Simulation summary

Task: estimate the HSE06 result for tetragonal La10S19 in P4_2/n, no. 86.
Answer: calculated minimum direct energy gap 1.37 eV and calculated band gap with SOC 1.37 eV